Within r2SCAN+rVV10 with PBEsol's Born charges and ε∞, a (110) superlattice of perovskite BaTiO3 and BaSnO3 (1 and 1 cation planes in turn, stress-free, space group P4mm, pseudocubic axes a ≤ b, single domain at 0 K and fixed strain) (remark: this method missed its lab check) is found to have an average static dielectric constant of 25.8, a total (electronic + ionic) out-of-plane dielectric constant of 29.0, a total (electronic + ionic) dielectric constant along a of 29.0, a static permittivity in the b direction of 29.0 and a static dielectric tensor component ε_cc of 19.3.

Within r2SCAN+rVV10, tetragonal P42/nmc ZrO2 with Y substituting 12.5% of the cation sites and charge-compensating vacancies on 3.12% of the O sites (clamped to the polar phase's (001) plane at 0% biaxial strain, in its own lowest orientation, one quasi-random Zr28Y4O62 cell) (remark: this method missed its lab check; the tetragonal cell is distorted, and is tetragonal only on average; linear only in small fields) is found to have a mean static k value at fixed strain of 38.5, a clamped out-of-plane static dielectric constant with the c axis lying in the film plane of 44.8, a smallest principal component of the clamped static dielectric tensor of 25.8, a middle principal static relative permittivity at fixed strain of 40.5 and a largest principal static ε_r at constant strain of 49.1.